Calculated properties

Ru2C3 (No. 194), at the lattice parameters of Ru2B3 by DFT-PBEsol => calculated energy band gap 0.00 eV
Cd2SSe (Cm) by revPBE+D3(BJ) => energy relative to the Cm ordering with 44% unlike pairs 1.507 meV/atom
CoAlO3 (R-3), at 3 GPa by DFT-PBEsol => average electron effective mass 1.71 mₑ
SnMoSe4 (No. 156) by vdW-DF-C09 (remark: doubtful) => D(E) averaged from about 0.2 eV below to about 0.2 eV above E_F 0.297 states/eV per atom
W2MoReS8 (P-6m2) by r2SCAN+rVV10 (remark: doubtful: it includes the strain energy of another functional's geometry) => enthalpy of formation -0.84 eV atom⁻¹
Mo3SnS8 (No. 187), (0001) in-plane biaxial strain of +0.5% by r2SCAN+D3(BJ) => out-of-plane strain normal to (0001) -0.176 %
MoCo2Al (No. 225), -3% uniaxial deformation along [001] by EAM (force field) => strain energy per atom 1.696 meV/atom, uniaxial tensile stress (negative in compression) -1.494 GPa
RbS4I (No. 216) by DFT-PBE (remark: doubtful) => average nearest-neighbour interatomic distance 2.717 Å, avg. 1NN shell distance (S site) 2.463 Å
AgO2 (Fd-3m), on the lattice of CuO2 by DFT-r2SCAN (remark: doubtful) => D(E) averaged from about 0.4 eV below to about 0.4 eV above E_F 1.019 states/eV per atom
InGa3P2As2 (No. 25), (001) in-plane biaxial strain of -0.5% by PBE0@PBE => calculated lowest direct band-gap energy E_dir 2.128 eV
Li3SbNi2O6 (No. 15) by DFT-PBE => minimum distance from Li to its nearest neighbors 1.983 Å, longest center-to-vertex distance in the Li coordination polyhedron 2.280 Å
TiSiO4 (F-43m) by DFT-PBE => enthalpy of formation -2.90 eV atom⁻¹